Crystal; Symmetry; Functional; Result
Ca2LaS3; Immm; r2SCAN meta-GGA; "unscreened plasma energy of free electrons 3.63 eV; least unscreened plasma energy over polarisations 3.36 eV; lowest plasmon 1.57 eV; width of clear window above plasmon 0.17 eV; sunlight absorbed by an opaque piece 64 %; daylight through a 10 nm film 87 %"
FeRuPtGa; F-43m; r2SCAN meta-GGA; "unscreened plasma energy of free electrons 4.43 eV; lowest plasmon 19.85 eV; sunlight absorbed by an opaque piece 47 %; daylight through a 10 nm film 17 %; mean interband ε2 from 800 to 2500 nm 18"
Ca5Pd3; I4/mcm, no. 140; r2SCAN meta-GGA; "unscreened plasma energy of free electrons 2.47 eV; least unscreened plasma energy over polarisations 2.27 eV; lowest plasmon 9.48 eV; plasmonic quality −ε1/ε2 at 633 nm 0.75; sunlight absorbed by an opaque piece 40 %; daylight through a 10 nm film 45 %"
Ta2WSi6; C222, no. 21; r2SCAN meta-GGA; "unscreened plasma energy of free electrons 2.89 eV; least unscreened plasma energy over polarisations 2.25 eV; lowest plasmon 21.42 eV; sunlight absorbed by an opaque piece 51 %; daylight through a 10 nm film 17 %; width of hyperbolic range 0.00 eV"
Y6MgS8; Fm-3m, no. 225; r2SCAN meta-GGA; "unscreened plasma energy of free electrons 4.79 eV; lowest plasmon 2.25 eV; width of clear window above plasmon 0.00 eV; plasmonic quality −ε1/ε2 at 633 nm 0.85; sunlight absorbed by an opaque piece 49 %; daylight through a 10 nm film 85 %"
Hf3Mn2Cu; P4/mmm, no. 123; r2SCAN meta-GGA; "unscreened plasma energy of free electrons 4.79 eV; least unscreened plasma energy over polarisations 4.01 eV; lowest plasmon 16.60 eV; plasmonic quality −ε1/ε2 at 633 nm 0.04; sunlight absorbed by an opaque piece 43 %; daylight through a 10 nm film 36 %"
Rh4Zn2GaSn; P4/mmm, no. 123; r2SCAN meta-GGA; "unscreened plasma energy of free electrons 4.79 eV; least unscreened plasma energy over polarisations 4.71 eV; lowest plasmon 18.32 eV; sunlight absorbed by an opaque piece 47 %; daylight through a 10 nm film 24 %; width of hyperbolic range 0.00 eV"
Pd5AgGa; P4/mmm, no. 123; r2SCAN meta-GGA; "unscreened plasma energy of free electrons 5.33 eV; least unscreened plasma energy over polarisations 4.78 eV; plasmonic quality −ε1/ε2 at 633 nm 0.39; sunlight absorbed by an opaque piece 37 %; daylight through a 10 nm film 27 %; width of hyperbolic range 0.00 eV"